Computed values

HSE06 gives interstitial fluorine in amorphous indium gallium oxide (In:Ga = 1:1) (fluoride site at q = -1, F–In bond lengths 2.21, 2.32 and 2.39 Å, EF at the CBM, referenced to ½F₂) (remark: a learned potential made the glass; not checked against measurements; one site in one model) a defect formation energy E^f[X^q] for q = -1 of -3.06 eV.

HISS gives interstitial O in amorphous In-Ga-Zn oxide (In:Ga:Zn = 1:4:1) (at a site where it rests at charge 0 as a peroxide ion, with O bonded to Ga at 1.85 Å, and O bonded to Ga at 1.87 Å, Ga at 2.26 Å, Fermi level at the conduction band minimum, against ½O2) (remark: a learned potential made the glass; not checked against measurements, and a related check on crystals missed; one site in one model) a defect formation energy E^f[X^q] for q = 0 of 1.01 eV.